Calculated properties

According to r2SCAN, ScTaPt4Ga2 (P-6m2) (at a pressure of 6 GPa) has an electronic density of states near the Fermi level (within about 0.2 eV) of 0.408 states/eV per atom.

At the HSE06 level, NbNi5 (F-43m) shows an electronic density of states near the Fermi level (within about 0.2 eV) of 0.399 states/eV per atom.

At the PBEsol level, Ti3Mo4 (I4/mmm) shows an electronic density of states near the Fermi level (within about 0.2 eV) of 1.350 states/eV per atom.

At the r2SCAN+D3(BJ) level, PdGeTe4 (P2/m) shows an electronic density of states near the Fermi level (within about 0.2 eV) of 0.487 states/eV per atom.

According to HSE06, TiWAs (P-62m) has an electronic density of states near the Fermi level (within about 0.2 eV) of 0.228 states/eV per atom.

At the PBEsol level, Hf5Pt4Au (P4/mmm) shows an electronic density of states near the Fermi level (within about 0.2 eV) of 0.857 states/eV per atom, a Hill-averaged shear modulus G_H of 27.22 GPa, a Hill Young's modulus E_H of 77.86 GPa, a c11 of 204.2 GPa, a c12 of 185.3 GPa and a c13 of 175.4 GPa.

At the r2SCAN level, CoNi2Si3 (P4/mmm) shows an electronic density of states near the Fermi level (within about 0.2 eV) of 0.381 states/eV per atom.

According to optB88-vdW, VHf2SSe5 (Cm) has an electronic density of states near the Fermi level (within about 0.2 eV) of 0.491 states/eV per atom, a spin polarization near the Fermi level of 80.57 % and a maximum spin magnetic moment on a single atom of 1.229 μ_B.